Computed values

At the r²SCAN level, Ba₄Zn₃CdSn₄ (Imm2) shows a density of 5.683 g/cm³, a mean nearest-neighbor separation of 3.040 Å, a lattice parameter a of 4.751 Å, a b of 19.88 Å, a length of lattice vector c of 8.246 Å and a mean nearest-neighbour (NN) distance of zinc for a coordination number of 3 of 2.726 Å. At the optB88-vdW level, LaOBr (lanthanum oxybromide) (P4/nmm) (at 1 gigapascals) (remark: without LO-TO splitting) shows a highest optical phonon frequency at Γ of 439 cm-1. At the r²SCAN level, ScAgSe2 (R3m) (+3% uniaxial strain along [0001]) shows a total energy per atom referenced to zero strain of 6.285 meV/atom and a σ_uniaxial (tensile > 0) of 2.853 GPa. According to r²SCAN, CrSi2-type tantalum digermanide (shear strain of +0.75% between the [0001] and [11̄00] directions) has a mean nearest-neighbor separation of 2.659 Å, a shortest Ta–neighbor distance in the first coordination shell of 2.669 Å and a longest center-to-vertex distance in the Ta coordination polyhedron of 2.894 Å.